With LAK, we obtain for cubic LiIrAl₂ in Fm3̄m (r2SCAN-optimized geometry) a ⟨vF⟩ of 9.11 ×10⁵ m/s.
With ωB97X-D3(BJ), we obtain for gaseous GeH(NH2)2 (name: diamidohydridogermanium) a net atomic charge of germanium in the Hirshfeld scheme of 0.28 e, a q_Hirshfeld(terminal H on central Ge) of -0.06 e, a net Hirshfeld charge per NH₂ group of -0.11 e, a Hirshfeld spin population ρ_spin(Ge) of 0.63, a Hirshfeld spin population of the monatomic H ligand on the central Ge of 0.10 and a lowest integrated Hirshfeld spin density on an amido (NH2) ligand of 0.12.
Calculations on gaseous HfEt(NMe2) (name: (dimethylamido)(ethyl)hafnium) with ωB97X-D3(BJ) yield a Hf–C distance (center to ligand) of 2.182 Å, a d(Hf–N) of 2.006 Å and a C–Hf–N angle of 126 °.
Calculations on Ag on Si's site in α-quartz SiO2 in P3221 (in its lowest form at each charge) with r2SCAN meta-GGA (remark: not checked against measurements) yield a transition level ε(−/2−) measured from the VBM of 3.81 eV.
With ωB97M-V//ωB97X-D3(BJ), we obtain for the gas-phase dissociative electron attachment e⁻ + Mo(EtCp)(NO) → Mo(NO) + EtCp⁻ (remark: not checked against measurements; a ground state's spin is unsure; spin-contaminated) a minimum energy thermochemically required for the reaction at 0 K of 1.98 eV.
Calculations on the gas-phase ligand exchange Al(CH3)2Cl + Al(CH3)2Cl → Al(CH3)Cl2 + Al(CH3)3 with collision-limit rate theory on ωB97M-V//ωB97X-D3(BJ) (remark: not checked against measurements; no saddle was found, and the real rate may be far lower) yield a log10 P_rxn per collision (upper limit, 100 °C, high-P limit) of -2.7, a log10 P_rxn per collision (upper limit, 200 °C, high-P limit) of -2.1, a log10 P_rxn per collision (upper limit, 300 °C, high-P limit) of -1.8 and a log10 P_rxn per collision (upper limit, 400 °C, high-P limit) of -1.5.
Calculations on the point defect N_O in monoclinic hafnium dioxide (oxygen site having 3 hafnium neighbours, mean distance 2.08 Å, excess of spin-up over spin-down worth 0 μB at charge +3 and 1 μB at charge +2, charge +2 relaxed to a metastable form) with HISS (remark: one charge is never the lowest (negative U); a lower electronic state was found; such values missed their lab check) yield a photon energy of vertical emission on electron capture at charge +3, if radiative of 0.32 eV.
Calculations on the crystal surface cut parallel to the (4 3 1̄) plane of cubic wolfram in Im3̄m (unreconstructed (110) vicinal) with RPBE on rescaled PBEsol geometries (remark: not checked against measurements) yield a WF of 4.40 eV.
Calculations on the reaction SiH* → H* + Si* on Ru(0001) precovered with 11.8 F per nm² (1.02 nm² cell) with harmonic transition-state theory on r2SCAN+rVV10//rev-vdW-DF2 (remark: the same calculation in rev-vdW-DF2 missed its lab check on clean surfaces' barriers; an adsorbed state may be short-lived; only an estimate, as no saddle converged) yield a lg(k_fwd/s⁻¹) at 200 °C of 5.1, a lg(k_fwd/s⁻¹) at 300 °C of 6.5 and a lg(k_fwd/s⁻¹) at 400 °C of 7.4.
With PBE0-D3(BJ), we obtain for the gas-phase reaction BH2(NMe2) → BH + HNMe2 (remark: not checked against measurements; the saddle lies below the separated products) a ΔH‡_298K for a single step of 437.1 kJ/mol and a STS − S_reactants at 298 K and 1 bar, single step of 14 J/(mol K).
Calculations on N on O's site next to a vacancy of O in rutile GeO2 in P42/mnm (in its lowest form at each charge) with HSE06 hybrid DFT (remark: not checked against measurements) yield a transition level ε(2+/+) measured from the VBM of 1.27 eV, a ∂(ε(+2/+1) − E_VBM)/∂P of -7 meV/GPa and a pressure coefficient of the energy separation from the (+2/+1) level up to the CBM of 59 meV/GPa.
Calculations on the reaction Ru(tmm)(CO)3 → Ru(tmm)(CO)2* + CO* (Ru(tmm)(CO)3 = tricarbonyl(trimethylenemethane)ruthenium) at a full inhibitor layer of 2,2,6,6-tetramethyl-3,5-heptanedione (enol) (bound by Hthd → C11H19O2* + ½ H2; 1.3 per nm²), less one molecule per cell, on clean Cu(111) (1.48 nm² supercell) with optB88-vdW//r2SCAN+rVV10 (remark: not checked against measurements; the inhibitors move aside, over an unknown barrier) yield a ΔE, separated reactants → adsorbed products of -1.30 eV.